Calculated properties

DFT (PBEsol) predicts that a rutile TiO2 supercell (16 formula units) containing 1 oxygen vacancy and 2 Al substituting for Ti (lowest arrangement found, (110) film strained 50% of the way to the lattice of RuO2, space group Cm, the ideal rutile cell's axes a ≤ b, single domain at 0 K and fixed strain) (remark: the same calculation in r2SCAN+rVV10 missed its lab check; the rutile cell can't hold a distortion that may lower it; for one orientation of the dopants; the cell is polar, so this may be a frozen ferroelectric's response; r2SCAN+rVV10 missed a lab check of how strain shifts anatase's soft mode; undoped rutile TiO2 comes out much too soft) has a through-thickness polarization induced by a 1 MV/cm field (polarity with the stronger response) of 7.87 μC/cm2 and a capacitive energy density at 1 MV/cm (E ⊥ film plane, softer bias direction) of 3.96 J/cm³. r2SCAN-D4/SMD//B3LYP-D4 gives the reaction of the F⁻ anion with Si(OH)2F–OSiH3 (model compound for SiO2) that cleaves the Si–O linkage in water (3 extra explicit H2O, [etchant] = 1 M, associative pathway) (remark: this method missed its lab check) an activation free energy at 25 °C (largest rise from the reactants or any earlier minimum) of 48.8 kJ/mol and a decadic logarithm of the Eyring–Polanyi rate per bond in s⁻¹ at 25 °C with etchant at 1 mol dm⁻³ of 4.2. HSE06 hybrid DFT gives a Si atom (bonded to 1 H at 1.48 Å, 1 O at 1.75 Å and 2 Si at 2.29 to 2.33 Å; bonded to the added H; 1.8 Å into the Si from the interface) at a regular Si-Si bond with added H (charge +1; 1.1 Å into the Si from the interface) in a stack of SiO2/Si(001) (model 3) (remark: one small model of the interface; the named bond stays whole, and another breaks) a ground-state Si partial charge from intrinsic atomic orbitals of 0.43 e. RPA@PBEsol//r2SCAN+rVV10 gives the reaction HBr(g) → HBr(surface, split or whole) on initially bare monoclinic ZrO2(-111), after adsorbing 10.5 HBr per nm² (1.33 nm² cell) (remark: not checked against measurements; a rebuilt layer, which a real surface needn't reach) a mean energy of reaction for building up this coverage from zero of -0.79 eV. harmonic transition-state theory on r2SCAN+rVV10//rev-vdW-DF2 gives the reaction CH3C(CH)CH2* → CH3CCH2* + CH* on N/Ti-terminated TiN(100) (remark: the same calculation in rev-vdW-DF2 missed its lab check on barriers) a log10 of the rate constant of the forward reaction in s⁻¹ at 200 °C of -7.7, a log10 of the rate constant of the forward reaction in s⁻¹ at 300 °C of -4.2, a log10 of the rate constant of the forward reaction in s⁻¹ at 400 °C of -1.7 and a log10 of the site-normalized backward rate constant in s⁻¹ at unit coverages, 300 °C of 5.7. transition-state theory on PBEsol with r2SCAN+rVV10's prefactor gives a stepped Mo(110) surface with a single Pt adatom at a close-packed step (remark: the same calculation in r2SCAN+rVV10 missed its lab check on barriers) a hop frequency per pathway along the bottom of the step at 25 °C of 14000 s⁻¹, a hop frequency per pathway along the bottom of the step at 100 °C of 580000 s⁻¹, a hop frequency per pathway along the bottom of the step at 250 °C of 4.1e+07 s⁻¹ and a hop frequency per pathway along the bottom of the step at 400 °C of 4.4e+08 s⁻¹. ωB97X-D3(BJ) gives the homogeneous gas reaction Pt(CH3)2(CO)2 + H → Pt(CH2)(CH3)(CO)2 + H2 (abstraction by H) a d(C-H) for the reacting bond of reactant 1 of 1.10 Å, a MBO(C–H) for the reacting bond in the first reactant of 0.95, a first reactant's Hirshfeld charge on platinum of 0.27 e and a Hirshfeld charge q(C) at the first reactant's reaction site of -0.26 e. HISS + one-dimensional multiphonon theory with HSE06 coupling predicts that a vacancy on the Si sublattice in zinc-blende SiC (total magnetic moment 2 μB for q = 0 and 3 μB for q = -1, metastable configuration at q = 0) (remark: may be a broken-symmetry spin state; other routes probably dominate; such values missed their lab check badly, and real capture can be far faster) has a direct multiphonon hole capture cross-section at 300 K, charge state -1 of 3.1e-24 cm². r2SCAN+rVV10 predicts that Ti-doped tetragonal ZrO2 (P42/nmc) with 6.25% of the cation sites substituted (epitaxial constraint: polar phase (111), biaxial strain 0%, orientation of lowest energy for this phase, 1 SQS, Zr30Ti2O64) has an effective coordination number of Ti of 4.5, a d_mean(Ti), bond length of 1.907 Å, an effective coordination number of Zr of 6.5, a d_mean(Zr), bond length of 2.145 Å, an effective coordination number of O of 3.2 and a d_mean(O), bond length of 2.127 Å. transition-state theory on HSE06-D3(BJ)//r2SCAN+rVV10 gives ethanethiol adsorbed on methylated amorphous SiO2 (a model of SiOCH), with 2.8 Si-CH3 and 1.4 OH per nm² (1.45 nm² cell, gas at 10 Pa) (remark: not checked against measurements; one patch of a glass that a learned potential made; the slab may have a lower form) a log10 θeq of the intact molecule at 250 °C, neglecting reactions of -5.8. RPBE//rev-vdW-DF2 predicts that H2 on C2H5-precovered Ru(0001) (3.9 C2H5/nm²) (periodic surface cell of 1.02 square nanometres) (remark: the same calculation in rev-vdW-DF2 missed its lab check on clean surfaces; an adsorbed state may be short-lived; it may split as it lands) has a weakening of adsorption relative to the clean surface (positive if weaker) of 0.08 eV. rev-vdW-DF2 predicts that the reaction ZrBr4* → ZrBr3* + Br* on Si-terminated ZrSi2(021) (axes c < a < b) has a r(Zr···Br) of the scissile bond in the transition structure of 3.45 Å, a ν‡ (magnitude of the imaginary frequency, fixed slab) of 38 cm-1, a net charge on the adsorbate at the saddle point (Bader partitioning) of -0.47 e and a zero-point energy correction to the forward activation energy of -0.01 eV. r2SCAN meta-GGA predicts that gamma-TiAl in P4/mmm has a unit-cell parameter a of 2.812 Å and a unit-cell parameter c of 4.063 Å. In the lab, TiAl (tetragonal P4/mmm) shows a = 2.831, c = 4.067 Å (phase in multiphase Ta-doped Ti-Al alloy, XRD Rietveld refinement). DD-r2SCAN gives a defect pair of a vacancy on the Zn sublattice and a vacancy on the Zn sublattice in zinc-blende ZnS (most favourable atomic arrangement for each defect charge) (remark: not checked against measurements) a lowest eigenvalue of the elastic dipole tensor in charge state -2, with the Fermi level at the VBM (positive for lattice expansion) of -9.6 eV, a median eigenvalue of Pij for q = -2 and EF = Ev (positive = lattice expansion) of -3.0 eV and a most positive principal value of the elastic dipole tensor for charge state -2, Fermi level pinned at the VBM (positive for an expansive defect) of -1.9 eV. RPBE predicts that sulfur at the coincidence-lattice interface of rhodium (111) with the (0001) face of β-phase Si3N4 (areal solute density 1/1.56 nm⁻², commensurate 25:3 surface cells, θ = 30°, ε(Si3N4) = 2%, 2%) (remark: not checked against measurements; an idealized interface, with no sites tried inside the Si3N4) has a lowest segregation energy, referenced to a substitutional site in bulk Rh (negative values favour segregation) of -1.86 eV. DD-PBE0 on HSE06 geometries gives a Fe interstitial in GaN (charge +2, spin 2, about Cs symmetry, nucleus: Ga with 4 N at 1.89 to 2.06 Å and 1 Fe at 2.52 Å, 2.52 Å from the atom with the most spin, mean of 2 alike) (remark: the isotropic part lacks core polarization) a ⁶⁹Ga isotropic hyperfine coupling of -8.72 MHz and a ⁶⁹Ga anisotropic hyperfine parameter b (A∥ = a + 2b) of 0.72 MHz. r2SCAN meta-GGA gives a Si dangling bond (backed by two Si and one O) with Sb in place of the Si near the interface of HfO2 on Si(001) (d = 0.5 Å into Si, interface 1: upper Si(001)/HfO2) (remark: one site in one model; one charge is only metastable; the same calculation in HSE06 missed its lab check) a defect level (0/-1) above EV of silicon of 0.86 eV, a defect level (0/-2) above EV of silicon of 0.87 eV and a defect level (-1/-2) above EV of silicon of 0.88 eV. ωB97M-V/SMD//B3LYP-D4 predicts that Al–O bond rupture by aqueous HCl attack on aluminum silicate modeled as the [Al(OH)3–OSi(OH)3]⁻ cluster (via initial addition of the incoming ligand to the metal, 1 M etchant as a preformed complex, 3 added explicit waters) (remark: this method missed its lab check; the metal has fewer neighbors than in many solids, so may react far more easily than its film; the metal may hold too few waters; ωB97M-V's barriers on metals are below measured ones; forms with a further bridge, which can be much lower, were left out) has an activation free energy at 25 °C (largest rise from the reactants or any earlier minimum) of 52.1 kJ/mol and a log10 of the pseudo-first-order Eyring rate constant per bond in s⁻¹ at 25 °C and 1 mol/L preassociated etchant of 3.7. r2SCAN meta-GGA predicts that an O atom (bonded to 2 In and 2 Zn; 3.35 Å from the defect) at an O vacancy holding one H (charge +1; as H on metal; the missing O was bonded to 1 In, 1 Ga and 1 Zn; nearest metals Ga at 1.8 Å, Zn at 2.1 Å, In at 2.4 Å, Zn at 3.0 Å and Ga at 3.5 Å) in amorphous InGaZnO4 (remark: not checked against measurements; a learned potential made the glass; includes a lasting rearrangement of the glass; without the cell's charged background, about 0.2 eV higher per unit of positive charge; with the core hole its sign may differ) has an initial-state O 1s core-level shift (CLS) from the mean O binding energy in the defect-free film of 0.47 eV and an initial-state oxygen 1s core-electron binding energy minus that of the same atom without the defect of 0.03 eV. optB88-vdW//rev-vdW-DF2 gives VF3 in R-3c (remark: not checked against measurements; open d shells are described poorly without a U) a ΔfG at T = 200 °C, harmonic, referenced to V(s) + F2(g) at p(F2) = 1 bar of -2.753 eV atom⁻¹, a ΔfG at T = 300 °C, harmonic, referenced to V(s) + F2(g) at p(F2) = 1 bar of -2.691 eV atom⁻¹ and a ΔfG at T = 400 °C, harmonic, referenced to V(s) + F2(g) at p(F2) = 1 bar of -2.630 eV atom⁻¹. scalar-relativistic r2SCAN predicts that an isolated system of one neutral iron atom and one neutral bismuth atom (lowest-energy state found, classical scattering from the repulsive branch, Bi incident on Fe at rest, as a function of laboratory energy) (remark: not checked against measurements) has a nuclear stopping cross section at 474 eV of 765 eV Å², a nuclear stopping cross section at 1423 eV of 1450 eV Å², a nuclear stopping cross section at 4742 eV of 2660 eV Å² and a nuclear stopping cross section at 14226 eV of 4390 eV Å². B2GP-PLYP-D3(BJ)//ωB97X-D3(BJ) predicts that the unimolecular decomposition of SiCl3(OAc)(g) to SiCl2(OAc)(g) and Cl(g) (remark: not checked against measurements) has a BDE at 0 K of 4.69 eV. r2SCAN+rVV10 gives the reaction [C5H7O2]* + HfCl4 → Cl* + [C5H7O2]HfCl3* at a full inhibitor layer of acetylacetone (enol) (bound by Hacac + OH* → C5H7O2* + H2O; 2.8 per nm²) on Cu2O(100) with 5.6 bridging OH per nm² (a model of copper's native oxide) (1.43 nm² cell) (remark: not checked against measurements; a product has no bond to the surface, and might desorb; other bonds change too) a ΔE_rxn (separated reactants → adsorbed products) of -1.12 eV. r2SCAN-D4/SMD//B3LYP-D4 gives Si-F bond breaking in SiH3-F (etch species: OH⁻, solvent: water) (3 extra explicit H2O, [etchant] = 1 M, associative pathway) (remark: this method missed its lab check) a ΔG of the reactant complex vs. separated reactants (25 °C) of 29.4 kJ/mol, a G(adduct intermediate) − G(separated reactants) at 25 °C of -19.1 kJ/mol, a ΔG of TS2 vs. separated reactants (Si–F cleavage, 25 °C) of -11.9 kJ/mol and a Gibbs free energy of the product complex relative to the separated reactants at 25 °C of -34.7 kJ/mol. a collision-limit estimate on ωB97M(2)//PBE0-D3(BJ) gives the gas-phase reaction Ta(NtBu)H3 → Ta(NtBu)H2 + H (remark: not checked against measurements) an upper-limit estimate of log10(k∞ / s⁻¹) at T = 200 °C of -20.1, an upper-limit estimate of log10(k∞ / s⁻¹) at T = 300 °C of -13.5 and an upper-limit estimate of log10(k∞ / s⁻¹) at T = 400 °C of -9.0. unimolecular rate theory on ωB97M-V//PBE0-D3(BJ) gives gaseous Al(C2H5)2F (10 Pa mixed with 100 Pa of N2) (remark: this method missed its lab check on main-group rates) a log10 of the total unimolecular decomposition rate constant in s⁻¹ at 100 °C, one-step channels of -8.1, a log10 of the total unimolecular decomposition rate constant in s⁻¹ at 200 °C, one-step channels of -3.7, a log10 of the total unimolecular decomposition rate constant in s⁻¹ at 300 °C, one-step channels of -0.8, a log10 of the total unimolecular decomposition rate constant in s⁻¹ at 400 °C, one-step channels of 1.3 and an onset temperature of one-step unimolecular decomposition, criterion k_tot = 0.01 s⁻¹ of 255 °C. HSE06 on r2SCAN geometries predicts that an O atom (bonded to 4 In at 2.08 to 2.23 Å) in amorphous multicomponent oxide with In, Ga and Zn cations in a mole ratio of 10:1:1 (non-defective cell, melt-quench realization 2) (remark: such values missed their lab check; a learned potential made the glass) has a ¹⁷O NMR quadrupolar coupling parameter C_Q of 2.74 MHz. r2SCAN meta-GGA gives a Ga atom (bonded to 4 O; 2.72 Å from the defect) at an O vacancy (charge 0; the missing O was bonded to 1 In and 2 Ga; nearest metals Ga at 1.6 Å, In at 1.6 Å, Ga at 2.7 Å, Ga at 3.0 Å and In at 3.2 Å) in amorphous In-Ga mixed oxide with a molar In-to-Ga ratio of 1:1 (remark: not checked against measurements; a learned potential made the glass; with the core hole its sign may differ) an initial-state Ga 1s core-level shift (CLS) from the mean Ga binding energy in the defect-free film of 0.18 eV and an initial-state gallium 1s core-electron binding energy minus that of the same atom without the defect of 0.36 eV. ωB97M-V/SMD//B3LYP-D4 gives the first transition state in the aqueous cleavage of the Si-H bond of SiH(GeH3)2-H (a cluster model of SiGe) by OH⁻ (3 further explicit waters, etchant at 1 mol/L, associative path; at this point: Si-O forms) a Si-H Wiberg bond order (bond to the leaving group) of 0.85, an IAO charge on the central Si atom of 0.37 e, an IAO atomic charge on the departing H atom of -0.23 e and a WBI of the forming Si–O bond of 0.16. PBE0-D3(BJ)/SMD//B3LYP-D4 predicts that the cleavage of the Ga–N bond by aqueous OH⁻ in the GaCl2(H2O)-NH2 cluster model of GaN (1 M etchant, +3 explicit H2O, hydrolytic cleavage) (remark: this method missed its lab check; the change with temperature is unreliable; the metal has fewer neighbors than in many solids, so may react far more easily than its film; the metal may hold too few waters; ωB97M-V's barriers on metals are below measured ones) has a decadic logarithm of the Eyring–Polanyi rate per bond in s⁻¹ at 80 °C with etchant at 1 mol dm⁻³ of 9.1. r2SCAN+rVV10 predicts that the reaction Mg-O + H2O → Mg-OH + H-O of one molecule with one Mg-O bond in amorphous MgSiO3 (at one 3.04 Å bond picked as typical, with the attacked Mg bonded to 5 O, and the leaving O to 2 Si at angles of 77° and 149° to the bond, at the transition state) (remark: a learned potential made the glass; other bonds change too; the attacked bond doesn't fully break) has an imaginary-mode wavenumber with the rest of the host held rigid of 270 cm-1, a distance between the attacked Mg and the leaving O of 3.11 Å, a Mg–O distance (attacked atom to the molecule's O) of 2.00 Å, an interatomic distance between the reacting molecule's O and the migrating H of 2.40 Å and an O(leaving)–H(transferred) distance of 0.99 Å. ωB97M(2)//PBE0-D3(BJ) predicts that the gas-phase reaction BMe3(NH2Me) → BMe3 + MeNH2 (remark: this method missed its lab check) has an enthalpy of bond dissociation at 298 K of 77.6 kJ/mol.